First-principles data

Calculations on Pt5NiGeSi2 (space group I-4m2) with vdW-DF2 yield a density of states within about 0.2 eV of the Fermi level of 0.324 states/eV per atom. With r2SCAN meta-GGA, we obtain for GeNbNi (space group P4/nmm) a density of states within about 0.2 eV of the Fermi level of 0.812 states/eV per atom.